Simulation summary

near-interface O vacancy with H incorporated in an amorphous Al2O3/bixbyite In2O3(001) stack, distance to interface 1: 4.7 Å, bixbyite In2O3 side
functional: HISS
remark: one site in one model; the passivant doesn't stay bonded at the defect; its depth differs with its charge; not checked against measurements
Eb(H) (isolated-atom reference, EF = EV of bixbyite In2O3, positive if bound): 5.17 eV
H binding energy Eb (free-atom reference, positive if bound, EF at bixbyite In2O3 midgap): 3.39 eV

SiGe oxide etching by OH⁻(aq) (cluster Ge(OH)3-OSi(OH)3, Ge-O bond broken), associative pathway, 3 additional explicit waters, etchant concentration 1 mol/L
functional: ωB97M-V/C-PCM//B3LYP-D4
remark: this method missed its lab check
activation free energy at 25 °C (largest rise from the reactants or any earlier minimum): 30.4 kJ mol⁻¹
log10 of the reaction rate per bond in 1/s from the Eyring equation at 25 °C with 1 M etchant: 7.5

free-standing monolayer 1H-MoS2 with one Nb_Mo substitutional defect and one adsorbed Rh atom, at the transition state for crossing the sheet
functional: r²SCAN+rVV10
distance from the sheet's mid-plane: 0.35 angstrom
Bader charge of Rh: 0.07 e
Hirshfeld spin moment of Rh: 0.00 μ_B
total magnetic moment: 0 μ_B
shortest Rh-S distance: 2.24 angstrom
shortest Rh-Mo distance: 2.32 angstrom

polar orthorhombic (Pca21) Hf0.5Zr0.5O2 with Ce on 6.25% of the cation sites, (001) film, -3% epitaxial strain, one Hf15Zr15Ce2O64 SQS supercell
functional: r²SCAN+rVV10
mass density: 8.498 g/cc
effective polar-mode frequency: 325 cm⁻¹

bare (110) face of molybdenum, reaction C5H14NSi* + H2O → SiMe3(NMe2) + OH* at a full inhibitor layer of (dimethylamino)trimethylsilane (bound by SiMe3(NMe2) → SiC5H14N* + ½ H2; 2.0 per nm²), cell footprint 1.54 nm²
functional: RPBE//r²SCAN+rVV10
remark: r2SCAN+rVV10 missed its lab check on layers' densities and losses
TS energy relative to separated reactants: 0.72 eV
reaction energy with the products still adsorbed, referenced to the separated reactants: -0.19 eV
reaction energy between isolated reactants and isolated products: -1.10 eV
energy of the separated products relative to the separated reactants, with surface annealing: -1.49 eV
desorption energy of the gaseous by-product: -0.91 eV

free-standing (101) slab of polar orthorhombic (Pca21) HfO2 with 8 cation layers, polar c axis, coverage of 1 HF per 36 Å² on each face
functional: r²SCAN+rVV10
remark: not checked against measurements
percentage change from bulk in the separation of cation layers 1 and 2 (labelled from the positively polarised face): -17.0 %
percentage change from bulk in the separation of cation layers 2 and 3 (labelled from the positively polarised face): 6.4 %
percentage change from bulk in the separation of cation layers 3 and 4 (labelled from the positively polarised face): -0.7 %
percentage change from bulk in the separation of cation layers 4 and 5 (labelled from the positively polarised face): 2.5 %
percentage change from bulk in the separation of cation layers 5 and 6 (labelled from the positively polarised face): 1.6 %
percentage change from bulk in the separation of cation layers 6 and 7 (labelled from the positively polarised face): 5.2 %

the gas-phase ligand exchange WH2Cp2 + Al(CH3)3 → WH(CH3)Cp2 + AlH(CH3)2
functional: ωB97X-D3(BJ)
r(W–H) of the reacting bond in the first reactant: 1.70 angstrom
Mayer bond order of the reacting W-H bond in the first reactant: 0.90
Hirshfeld atomic charge on tungsten in reactant 1: 0.17 e
Al–C bond length (reacting bond, second reactant): 1.96 angstrom
Mayer bond order (MBO) of the reactive Al–C bond in the second reactant: 1.05
Hirshfeld charge on Al in the second reactant: 0.59 e

gaseous ClO⁻, singlet, anion of: chlorine monoxide
functional: ωB97X-D3(BJ)
O–Cl separation: 1.668 angstrom

bare Si(100) p(2×2) surface with tilted dimers, Si atom (bonded to H and 3 C) of intact adsorbed SiHMe3, surface concentration Γ = 0.85 nm⁻²
functional: r²SCAN+rVV10
Si-H bond distance: 1.58 angstrom
Si-C bond distance: 1.85 angstrom
height h above the top non-H atom of the adsorbate-free slab: 2.4 angstrom

amorphous gallium zinc oxide with an atomic Ga:Zn ratio of 1:2, Ga atom (bonded to 4 O; 3.27 Å from the defect) at interstitial H (charge +1; as a hydroxyl; nearest metals Zn at 2.3 Å, Ga at 2.4 Å, Ga at 2.8 Å, Zn at 3.0 Å and Zn at 3.1 Å)
functional: r2SCAN
remark: not checked against measurements; a learned potential made the glass; includes a lasting rearrangement of the glass; without the cell's charged background, about 0.2 eV higher per unit of positive charge; with the core hole its sign may differ
initial-state Ga 1s core-level binding energy shift relative to the Ga average in the defect-free film: 0.27 eV
initial-state chemical shift of the Ga 1s XPS binding energy from the same atom's defect-free value: 0.03 eV

the first intermediate in the aqueous cleavage of the Si-Si bond of SiF3-SiH3 (a cluster model of silicon) by OH⁻, 3 further explicit waters, etchant at 1 mol/L, associative path; at this point: adduct
functional: ωB97M-V/SMD//B3LYP-D4
Wiberg bond index (WBI) for the Si-Si bond to the departing group: 0.90
IAO charge on the central Si atom: 1.65 e
leaving Si atom charge (IAO): 0.29 e
WBI(Si–O, new bond): 0.45

one Zn atom on free-standing pristine monolayer 1H-MoS2, at the transition state for passing through
functional: r²SCAN+rVV10
distance from the sheet's mid-plane: 0.36 angstrom
Bader charge of Zn: 0.61 e
Hirshfeld spin moment of Zn: 0.00 μ_B
total magnetic moment: 0 μ_B
shortest Zn-S distance: 2.19 angstrom
shortest Zn-Mo distance: 2.43 angstrom

gaseous 2,2,6,6-tetramethyl-3,5-heptanedione (enol) (Hthd), C atom (bonded to H and 2 C), single molecule in vacuum
functional: r²SCAN+rVV10
C-H bond distance: 1.08 angstrom
length of the shortest carbon–carbon bond: 1.37 angstrom
largest bond length d(C–C): 1.43 angstrom

amorphous indium gallium zinc oxide with an atomic ratio of In:Ga:Zn = 3:2:1, O atom (bonded to 3 In and 1 Zn; 3.70 Å from the defect) at interstitial H (charge -1; as H on metal; nearest metals Ga at 1.6 Å, In at 2.5 Å, In at 2.7 Å, Ga at 3.2 Å and Ga at 3.3 Å)
functional: LAK on r²SCAN geometries
remark: such values missed their lab check; a learned potential made the glass; usually not the lowest form at this charge; includes a lasting rearrangement of the glass
nuclear quadrupole coupling constant C_Q of ¹⁷O: 1.67 MHz

c-Si (Fd-3m) at a substitutional Bi doping level of 7.7×10²⁰ cm⁻³ (atomic fraction 1.56%), without spin-orbit coupling, periodic arrangement of neutral dopant atoms, undoped bulk r2SCAN cell dimensions
functional: LAK on r²SCAN geometries
remark: not checked against measurements
ΔEC on doping, lowest sublevel of the split edge: -0.094 eV
spectral weight of the lowest CBM-derived level: 85 %
ΔE of the second-lowest split CBM level (doped minus undoped): 0.068 eV
spectral weight of the second-lowest CBM-derived level: 9 %

AlH2(EtCp) adsorbed on Al/Co-terminated CoAl(110)
functional: optB88-vdW//rev-vdW-DF2
remark: the same calculation in rev-vdW-DF2 missed its lab check; some starts fell apart, so it may be short-lived
E_ads (negative if bound): -3.64 eV
formation energy w.r.t. Al(s) + CH4(g) + H2(g): 3.90 eV

8-formula-unit cell of α-PbO2-phase TiO2 containing 1 La and 1 Ta in place of Ti atoms, minimum-energy configuration among those examined, at zero applied stress
functional: LDA
remark: the same calculation in r2SCAN+rVV10 missed its lab check; the rutile cell is partly reconstructed; the α-PbO2-type cell is partly reconstructed; these methods wrongly put other TiO2 phases below rutile; the α-PbO2-type cell's phonons weren't tested
relative energy (rutile = 0): -174.8 meV per formula unit

reaction cyclo[CH(SiH2)CHCHCHCH]* → cyclo[CH(SiH)CHCHCHCH]* + H* on Si-terminated ZrSi2(021) (axes c < a < b)
functional: r²SCAN+rVV10//rev-vdW-DF2
remark: the same calculation in rev-vdW-DF2 missed its lab check
transition-state energy relative to the adsorbed reactant: 0.61 eV

amorphous indium gallium zinc oxide with an atomic ratio of In:Ga:Zn = 10:1:1, O atom (bonded to 2 In and 1 Ga; 3.85 Å from the defect) at interstitial H (charge -1; as a hydroxyl; nearest metals In at 2.4 Å, In at 2.5 Å, In at 2.6 Å, In at 2.9 Å and In at 3.1 Å)
functional: LAK on r²SCAN geometries
remark: such values missed their lab check; a learned potential made the glass; it may ionize in a larger cell; metals trap two of the electrons, and in HSE06 such forms are almost never as stable as charge +1
nuclear quadrupole coupling constant C_Q of ¹⁷O: 5.11 MHz

sinoite (N2OSi2), iron incorporated on the silicon sublattice, charge 0, spin 2, about C1 symmetry, nucleus: Si with 1 O at 1.61 Å and 3 N at 1.72 to 1.73 Å, 3.01 Å from the atom with the most spin
functional: PBEsol on HSE06 geometries
remark: the isotropic part lacks core polarization
isotropic ²⁹Si hyperfine parameter A_iso: -7.46 MHz
axial spin-dipolar term b of the ²⁹Si A-tensor (A∥ = a_iso + 2b): -0.86 MHz

an isolated pair of neutral Ni and Rh atoms, lowest electronic state found, relative to the separate atoms
functional: scalar-relativistic MP2
remark: not checked against measurements
interaction energy at a separation of 1.3 Å: 22.88 eV
interaction energy at a separation of 2 Å: -1.572 eV

CF3CF2CO + F⁺ + 2e⁻ channel in the electron ionization of gas-phase C2F5COF, parent molecule: pentafluoropropionyl fluoride
functional: ωB97M-V//ωB97X-D3(BJ)
reaction threshold energy from thermochemistry at 0 K: 22.50 eV

gas-phase dissociative electron attachment e⁻ + PO(OMe) → PO⁻ + OCH3
functional: ωB97M-V//ωB97X-D3(BJ)
remark: not checked against measurements
reaction threshold energy from thermochemistry at 0 K: 3.27 eV

amorphous SiO2 with 4.1 OH per nm², reaction [C4H7O2]* + HfCl4 → Cl* + [C4H7O2]HfCl3 at a full inhibitor layer of butanoic acid (bound by nPrCOOH + OH* → C4H7O2* + H2O; 3.4 per nm²), 1.45 nm² cell, gas at 10 Pa
functional: transition-state theory on r²SCAN+rVV10
remark: not checked against measurements; an unconfirmed saddle; one patch of a glass that a learned potential made; the slab has a lower form; with estimated vibrations
Arrhenius activation energy for reaction from the adsorbed state (250 °C): 1.60 eV
log10 of the pre-exponential factor for the reaction from the adsorbed state in s⁻¹ at 250 °C: 13.1
log10 of the rate constant from the adsorbed state in s⁻¹ at 250 °C: -2.3
log10(k_rev/s⁻¹) at 250 °C: 1.5
log10 of the probability of reaction per gas-surface collision at 250 °C: -4.3